Computed values

compound & symmetry & system & method & remark & axial ⁹¹Zr hyperfine coupling b (A∥ = a + 2b) [MHz] \\
\hline
monoclinic ZrO2 & P21/c & Al on Zr's site next to a vacancy of O, charge 0, spin 1/2, on the O site with 3 Zr at a mean 2.09 Å, about C1 symmetry, nucleus: Zr with 7 O at 2.07 to 2.29 Å, 3.4 Å from the atom with the most spin & DD-PBE0 on HSE06 geometries & hardly checked against measurements for such a metal; the orbital term is left out, and may be large; the isotropic part lacks core polarization & 0.47 \\